DFT results

tetragonal Ga6NiCe (space group P4/mmm) / r2SCAN / density of states at the Fermi energy 0.38 per eV per atom
Fe2InO4 (space group C2/m) / HSE06 / calculated minimum direct band gap 0.91 eV